DFT results

According to PBEsol, cubic TiZrMoIr (F-43m, cubic) has a phonon-limited resistivity at 300 K of 25 μΩ cm. According to PBEsol, rhombohedral LaRhH6 (R-3m, rhombohedral) (remark: without LO-TO splitting) has a highest zone-center phonon frequency of 1947 cm-1. According to PBEsol, orthorhombic CuZn2Ga (Pmm2, orthorhombic) has a bulk modulus of 101 GPa. According to PBEsol, monoclinic Mg2Hg4TeSSe4 (C2/m, monoclinic) (remark: without LO-TO splitting) has a highest zone-center phonon frequency of 275 cm-1. According to r2SCAN, SrYGa4 (I-4m2) has a formation energy of -0.6 eV/atom. According to PET-OMat-S (machine-learned potential), orthorhombic Ca3NbN3 (Cmcm, orthorhombic) has a formation energy of -1.0 eV/atom. At the r2SCAN+D3(BJ)-ATM level, ZrZn2Si (P4/mmm) shows a density of states within about 0.2 eV of the Fermi level of 0.246 states/eV per atom, a mean Fermi velocity of 8.494 10⁵ m/s, a Drude plasma energy (mean over directions) of 5.945 eV, a Drude plasma energy (in the basal plane) of 6.237 eV, a Drude plasma energy (along c) of 5.314 eV and a resistivity times mean free path, ρλ (mean over directions) of 14.13 10⁻¹⁶ Ω m². According to r2SCAN+D3(BJ), monoclinic InGaSe2Te (Cm, monoclinic) (-0.75% biaxial strain in the (001) plane) has an energy relative to the unstrained cell of 1.105 meV/atom and a mean in-plane stress, positive in tension of -0.855 GPa. According to PBEsol, tetragonal PtPdAgSi (P4mm, tetragonal) has a bulk modulus of 172 GPa. According to r2SCAN+D3(BJ), LiAlTe2O8 (C2/m) has a lowest optical phonon at the zone centre (negative if imaginary) of 103.4 cm⁻¹, a mean electronic relative permittivity of 3.453 and a long-wavelength refractive index (mean over directions) of 1.858. At the PET-MAD-S 1.6 (machine-learned potential) level, rhombohedral Rh2Cu3 (R-3m, rhombohedral) (+0.5% biaxial strain in the (0001) plane) shows an energy relative to the unstrained cell of 0.605 meV/atom and a mean in-plane stress, positive in tension of 1.516 GPa. According to optB86b-vdW, hexagonal scandium monotelluride (P63/mmc, hexagonal) (+1.6% biaxial strain in the (0001) plane) has a density of states within about 0.2 eV of the Fermi level of 0.601 states/eV per atom, an energy relative to the unstrained cell of 2.958 meV/atom and a mean in-plane stress, positive in tension of 1.238 GPa.